Calculated properties

| Formula | Symmetry | System | Method | Result | measured |
|---|---|---|---|---|---|
| rhombohedral YGaH<sub>6</sub> | R-3m | -1% (0001) biaxial strain | HSE | N(E) within ~0.2 eV of E<sub>F</sub> 0.051 states/eV per atom; E<sub>strained</sub> − E<sub>unstrained</sub> 0.954 meV atom⁻¹; mean biaxial stress (tension positive) -1.813 GPa | - |
| hexagonal Ti<sub>2</sub>Al | P6<sub>3</sub>/mmc | - | DFT-LDA | N(E) within ~0.2 eV of E<sub>F</sub> 1.102 states/eV per atom | - |
| tetragonal La<sub>3</sub>AuGa<sub>2</sub> | P4/mmm | -1.5% (001) biaxial strain | r²SCAN | N(E) within ~0.2 eV of E<sub>F</sub> 0.800 states/eV per atom; E<sub>strained</sub> − E<sub>unstrained</sub> 1.762 meV atom⁻¹; mean biaxial stress (tension positive) -0.805 GPa | - |
| LaNiO3 | R-3c | - | r²SCAN | N(E) within ~0.2 eV of E<sub>F</sub> 0.301 states/eV per atom | - |
| orthorhombic HfVB<sub>2</sub> | Amm2 | - | r²SCAN | N(E) within ~0.2 eV of E<sub>F</sub> 0.404 states/eV per atom; mean Fermi speed 4.179 10⁵ m/s; direction-averaged Drude plasma frequency 4.312 eV; ρ<sub>0λ</sub> averaged over transport directions 11.96 10⁻¹⁶ Ω m² | - |
| trigonal SrLaAg<sub>2</sub>Ga<sub>2</sub> | P-3m1 | +1.2% strain applied along the [11-20] axis | vdW-DF-C09 | N(E) within ~0.2 eV of E<sub>F</sub> 0.801 states/eV per atom; E<sub>strained</sub> − E<sub>unstrained</sub> 0.727 meV atom⁻¹; uniaxial normal stress (compression negative) 0.962 GPa | - |
| orthorhombic TiTa<sub>2</sub>Ru | Immm | - | GGA-PBEsol | N(E) within ~0.2 eV of E<sub>F</sub> 0.589 states/eV per atom; mean Fermi speed 5.096 10⁵ m/s; Hill-averaged shear modulus G<sub>H</sub> 100.3 GPa; Young's modulus E in the Hill approximation 260.4 GPa; direction-averaged Drude plasma frequency 5.612 eV; ρ<sub>0λ</sub> averaged over transport directions 9.525 10⁻¹⁶ Ω m² | - |
| Ti2Sn | P63/mmc | +1.5% biaxial strain in the (0001) plane | r2SCAN-L | N(E) within ~0.2 eV of E<sub>F</sub> 0.597 states/eV per atom; E<sub>strained</sub> − E<sub>unstrained</sub> 7.140 meV atom⁻¹; mean biaxial stress (tension positive) 4.204 GPa | - |
| tetragonal Ag<sub>2</sub>Zn<sub>5</sub>Al | I4/mmm | - | r2SCAN+SOC | N(E) within ~0.2 eV of E<sub>F</sub> 0.301 states/eV per atom | - |
| hexagonal Fe<sub>3</sub>Sn | - | +5.4% shear deformation between [11-20] and [0001] | r²SCAN | N(E) within ~0.2 eV of E<sub>F</sub> 0.527 states/eV per atom; spin polarisation of the electronic states near the Fermi level -31.18 %; highest spin magnetic moment among all atomic sites 2.796 μ_B; E<sub>strained</sub> − E<sub>unstrained</sub> 5.854 meV atom⁻¹; σ<sub>shear</sub> 2.236 GPa | unstrained Fe3Sn (D0_19, P63/mmc): ordered moment 2.27 μB (for Fe, 77 K) |
| cubic La<sub>2</sub>InSi | Fm-3m | constrained to the La<sub>2</sub>InGa lattice | r²SCAN | N(E) within ~0.2 eV of E<sub>F</sub> 0.769 states/eV per atom; mean Fermi speed 4.184 10⁵ m/s; direction-averaged Drude plasma frequency 4.053 eV; ρ<sub>0λ</sub> averaged over transport directions 18.55 10⁻¹⁶ Ω m² | - |
| cubic Co<sub>2</sub>LiSn | Fm-3m | constrained to the Co<sub>2</sub>FeSn lattice | rMS-RPBEl | N(E) within ~0.2 eV of E<sub>F</sub> 0.479 states/eV per atom; mean Fermi speed 4.772 10⁵ m/s; highest spin magnetic moment among all atomic sites 0.000 μ_B | - |